Calculated properties

SrAl4O7 in C2/c, +2% biaxial strain in the (001) plane, other dimensions held; r2SCAN meta-GGA; energy relative to the unstrained cell 8.241 meV/atom; mean in-plane stress, positive in tension 4.803 GPa
SrLiAs in P4/nmm; PET-MAD-S 1.6 (machine-learned potential); bulk modulus 41 GPa
SrAs$_{2}$Se$_{3}$S in P1; DFT (PBEsol) (remark: doubtful); mean electronic relative permittivity 9.824; long-wavelength refractive index (mean over directions) 3.134
HgCdTeSe in Cm; r2SCAN meta-GGA; volume 32.1 Å³ per atom
Ir$_{2}$VTaO$_{8}$ in Immm, -1% biaxial strain in the (001) plane; r2SCAN meta-GGA; calculated band gap 0.00 eV
Co2CuAl5 in Pm; DFT (PBEsol); density of states within about 0.2 eV of the Fermi level 0.374 states/eV per atom; shear modulus (Hill average) 69.05 GPa; Young's modulus (Hill average) 177.2 GPa; Poisson's ratio (Hill average) 0.283; longitudinal speed of sound in a polycrystal 6.707 km/s; transverse speed of sound in a polycrystal 3.689 km/s
Al$_{3}$IrHf$_{2}$ in R-3m; DFT (PBEsol); volume 16.4 Å³ per atom
Au$_{3}$Pt in C2/m, +1.2% biaxial strain in the (001) plane; optB88-vdW; density of states within about 0.2 eV of the Fermi level 0.380 states/eV per atom; mean Fermi velocity 7.845 10⁵ m/s